* rhombohedral TiCrC2 (No. 166): PET-OMat-S (machine-learned potential) elastic constant C44 185.9 GPa, Poisson's ratio (Hill average) 0.210, longitudinal speed of sound in a polycrystal 9.053 km/s, transverse speed of sound in a polycrystal 5.482 km/s, elastic Debye temperature 858.0 K
* TiTaIr2 (P4/mmm): PET-OMat-S (machine-learned potential) elastic constant C44 100.2 GPa, Poisson's ratio (Hill average) 0.328, longitudinal speed of sound in a polycrystal 4.731 km/s, transverse speed of sound in a polycrystal 2.392 km/s, elastic Debye temperature 319.8 K